| crystal | space group | functional | diffusion barrier of interstitial copper along the most favourable path [eV] |
|---|---|---|---|
| BaSiO3 | C2/c | r2SCAN (on a learned potential's structures, which DFT didn't relax again where its forces were small, with any size correction from that potential's own relaxations) | 0.604 |
| CrVMoO7 (chromium vanadium molybdenum oxide) | P-1 | r2SCAN+U (on a learned potential's structures, which DFT didn't relax again where its forces were small, with any size correction from that potential's own relaxations) | 1.358 |